Calculations on HfNiSb (space group P-6m2) with r2SCAN yield an electrons per atom (filled shells, Hf 5d) of 3.2, a band centre from the Fermi level (filled shells, Hf 5d) of -2.61 eV, an electrons per atom (filled shells, Ni 3d) of 9.0, a band centre from the Fermi level (filled shells, Ni 3d) of -2.14 eV, an electrons per atom (filled shells, Sb 5s) of 1.4 and a band centre from the Fermi level (filled shells, Sb 5s) of -10.90 eV.
With r2SCAN, we obtain for YCo2Ni intermetallic (space group R-3m, no. 166) an electrons per atom (filled shells, Y 4d) of 2.4, a band centre from the Fermi level (filled shells, Y 4d) of -2.40 eV, an electrons per atom (filled shells, Co 3d) of 7.8, a band centre from the Fermi level (filled shells, Co 3d) of -2.30 eV, an electrons per atom (filled shells, Ni 3d) of 8.9 and a band centre from the Fermi level (filled shells, Ni 3d) of -1.70 eV.
With r2SCAN+rVV10, we obtain for Rb2KGaSb2 (rubidium potassium gallium antimonide) (space group Ibam, no. 72) an electrons per atom (filled shells, Rb 4p) of 6.0, a band centre from the valence band top (filled shells, Rb 4p) of -12.10 eV, an electrons per atom (filled shells, K 3p) of 6.0, a band centre from the valence band top (filled shells, K 3p) of -14.80 eV, an electrons per atom (filled shells, Ga 4s) of 1.2 and a band centre from the valence band top (filled shells, Ga 4s) of -6.01 eV.
Calculations on Y6SbTe3S2 (space group C2/m, no. 12) with r2SCAN+rVV10 yield an electrons per atom (filled shells, Y 4d) of 2.2, an electrons per atom (filled shells, Sb 5s) of 1.4, a band centre from the Fermi level (filled shells, Sb 5s) of -10.17 eV, an electrons per atom (filled shells, Sb 5p) of 3.8, a band centre from the Fermi level (filled shells, Sb 5p) of -3.15 eV and an electrons per atom (filled shells, Te 5s) of 1.6.
With r2SCAN, we obtain for K2B12H12 (space group Fm-3, no. 202) an electrons per atom (filled shells, K 3p) of 6.0, a band centre from the valence band top (filled shells, K 3p) of -11.54 eV, an electrons per atom (filled shells, B 2p) of 2.5, a band centre from the valence band top (filled shells, B 2p) of -2.20 eV, an electrons per atom (filled shells, H 1s) of 1.0 and a band centre from the valence band top (filled shells, H 1s) of -2.41 eV.
With r2SCAN, we obtain for Cu2MnSb (copper manganese antimonide) (space group P4/mmm, no. 123) an electrons per atom (filled shells, Cu 3d) of 9.8, a band centre from the Fermi level (filled shells, Cu 3d) of -3.42 eV, an electrons per atom (filled shells, Mn 3d) of 5.7, a band centre from the Fermi level (filled shells, Mn 3d) of -3.43 eV, an electrons per atom (filled shells, Sb 5s) of 1.7 and a band centre from the Fermi level (filled shells, Sb 5s) of -10.41 eV.
With r2SCAN, we obtain for MgRh2Bi intermetallic (space group I4/mmm, no. 139) an electrons per atom (filled shells, Rh 4d) of 8.6, a band centre from the Fermi level (filled shells, Rh 4d) of -2.50 eV, an electrons per atom (filled shells, Bi 6s) of 1.7, a band centre from the Fermi level (filled shells, Bi 6s) of -12.13 eV, an electrons per atom (filled shells, Bi 6p) of 3.4 and a band centre from the Fermi level (filled shells, Bi 6p) of -4.75 eV.
Calculations on Ti5Sn intermetallic (space group Cmmm, no. 65) with r2SCAN yield an electrons per atom (filled shells, Ti 3d) of 2.9, a band centre from the Fermi level (filled shells, Ti 3d) of -1.33 eV, an electrons per atom (filled shells, Sn 5s) of 1.4, a band centre from the Fermi level (filled shells, Sn 5s) of -8.28 eV, an electrons per atom (filled shells, Sn 5p) of 3.4 and a band centre from the Fermi level (filled shells, Sn 5p) of -3.10 eV.